At the r2SCAN meta-GGA level, Zr substituting for W in MgWRh2 (P4/mmm) (1 in 8) shows a substitution energy of -1.34 eV. At the r2SCAN+SOC level, Al1 Au1 Ca1 Sr1(0 1 0) (Amm2) (8.7 Å film) shows a density of states within about 0.2 eV of the Fermi level of 0.748 states/eV per atom.